Simulation summary

compound  space group  system  theory  remark  result
SiGe  Pm  neutral Si vacancy (site 2 of 4), 32-atom cell  GFN1-xTB (tight binding)  -  calculated HOMO-LUMO energy gap ΔEHL 0.000 eV
Hf2ZrSe6  P-3m1  Cl substituting for Se (site 2 of 3), 1 in 24  DFT-PBE  -  calculated HOMO-LUMO energy gap ΔEHL 0.000 eV
GeSb2S4  R3m, #160  point defect P_S (site 3 of 4), 1/16 substitution  DFT (LDA)  -  calculated HOMO-LUMO energy gap ΔEHL 0.000 eV
Nb2CO2Se  P2_1, #4  -  r2SCAN+rVV10  -  calculated HOMO-LUMO energy gap ΔEHL 0.183 eV
Mo2SSeTe2  P3m1, #156  point defect Bi_Te (site 1 of 2), 1/8 substitution  PBE+D3(BJ)  -  calculated HOMO-LUMO energy gap ΔEHL 0.000 eV
Mo2SSe2Te  P3m1, #156  point defect Br_Se (site 2 of 2), doped with 12.5% bromine  DFT (LDA)  -  calculated HOMO-LUMO energy gap ΔEHL 0.000 eV
Mg4SnSiO8  F-43m  neutral Sn-on-Mg antisite, 28-atom cell  B3LYP  -  calculated HOMO-LUMO energy gap ΔEHL 2.248 eV
Sn2GeSi  P-4m2, #115  -  DFT-PBE  -  calculated HOMO-LUMO energy gap ΔEHL 0.000 eV
GaAlNP  P3m1  Pb substituting for Al (3-fold site), 1 in 8  DFT-HSE06  -  calculated HOMO-LUMO energy gap ΔEHL 0.197 eV; largest single-site spin moment (m_max) 0.127 Bohr magnetons
Mo4SSe7  P3m1, #156  point defect Va_Mo^{0} (site 2 of 4), 36-atom simulation cell  DFT (LDA)  doubtful: the moment doesn't fit the electron count, so bands are partly filled on this k-mesh  calculated HOMO-LUMO energy gap ΔEHL 0.000 eV
GaBSb2  P-4m2  neutral Sb interstitial, 32-atom cell  BLYP  -  calculated HOMO-LUMO energy gap ΔEHL 0.000 eV
AlInAsSb  P3m1, #156  point defect Ga_Al (site 3 of 3), 1/9 substitution  DFT-PBEsol  -  calculated HOMO-LUMO energy gap ΔEHL 0.000 eV
Zr2N2S  P6_3/mmc, #194  point defect As_S, doped with 25% arsenic  DFT-PBE  -  calculated HOMO-LUMO energy gap ΔEHL 0.000 eV
Si4Ge3Sn  P1, #1  point defect Va_Si^{0} (next to 1 Ge, 1 Si and 2 Sn), 32-atom simulation cell  DFT-PBEsol  -  calculated HOMO-LUMO energy gap ΔEHL 0.000 eV
YSc4N5  C2/m, #12  point defect C_N (next to 4 Sc and 2 Y), doped with 10% carbon  DFT-r2SCAN  -  calculated HOMO-LUMO energy gap ΔEHL 0.000 eV
Ti2PbBaO6  I4mm, #107  point defect Li_i^{0}, 30-atom simulation cell  rev-vdW-DF2  -  calculated HOMO-LUMO energy gap ΔEHL 0.000 eV
MoSeTe  -  Br substituting for Te (site 1 of 2) in a sheet, 12.5% Br  DFT-PBEsol  -  calculated HOMO-LUMO energy gap ΔEHL 0.000 eV
Al4B24CN27  P1  -  DFT-HSE06  -  calculated HOMO-LUMO energy gap ΔEHL 2.507 eV; largest single-site spin moment (m_max) 0.260 Bohr magnetons
1T-TiS2  P-3m1  under +1% of biaxial strain in the (0001) plane  rev-vdW-DF2  -  calculated HOMO-LUMO energy gap ΔEHL 0.000 eV
2H-WSe2  P63/mmc  Ta substituting for W, under +0.8% of biaxial strain in the (0001) plane, 25% Ta  DFT-HSE06  doubtful: the moment doesn't fit the electron count, so bands are partly filled on this k-mesh  calculated HOMO-LUMO energy gap ΔEHL 0.000 eV; total spin magnetic moment of the cell 0.516 Bohr magnetons; largest single-site spin moment (m_max) 0.332 Bohr magnetons
Ta2O5  Cmmm  N substituting for O (site 1 of 3), 1 in 20  HSEsol  -  calculated HOMO-LUMO energy gap ΔEHL 2.099 eV; total spin magnetic moment of the cell 1 Bohr magnetons; largest single-site spin moment (m_max) 0.634 Bohr magnetons
GeSb2Se2Te2  R3m  -  rev-vdW-DF2  -  calculated HOMO-LUMO energy gap ΔEHL 0.082 eV
Al2PAs  R3m, #160  point defect Al_P^{0} (site 2 of 2), 32-atom simulation cell  DFT-HSE06  -  calculated HOMO-LUMO energy gap ΔEHL 0.000 eV; largest single-site spin moment (m_max) 0.203 Bohr magnetons
AlInPSb  P3m1, #156  point defect P_Al^{0}, 36-atom simulation cell  DFT-PBE  -  calculated HOMO-LUMO energy gap ΔEHL 0.000 eV